Calculated properties

| crystal | symmetry | method | enthalpy of formation [eV per atom] |
|---|---|---|---|
| Ir1 O4 Os1 | I41md | DFT-r2SCAN | -1.0 |